Simulation summary

| Crystal | Space group | System | Theory | G0W0 quasiparticle energy of the lowest unoccupied d level measured from E_C (r2SCAN start) [eV] |
|---|---|---|---|---|
| rhombohedral CuAlF6 | No. 148 | start: r²SCAN | spin-polarised G₀W₀@r2SCAN | 0.00 |
| orthorhombic Mg3VS4 | No. 65 | start: r²SCAN | spin-polarised G₀W₀@r2SCAN | 0.28 |